Calculated properties

compound  space group  method  result
CuBeP  F-43m, cubic  DD-r²SCANH with spin-orbit coupling  excess of the least direct gap over the band gap by DD-r2SCANH 0.89 eV
anticuprite Cd(CN)2  -  r2SCAN meta-GGA  net magnetic moment 0.00 μB per atom
NaAgPb2F6  R3, rhombohedral  r²SCAN+rVV10  formation energy -2.35 eV per atom
HfZrAs2Br2  Pmm2, orthorhombic  r²SCAN+rVV10  shear modulus 26 GPa; Young's modulus 63 GPa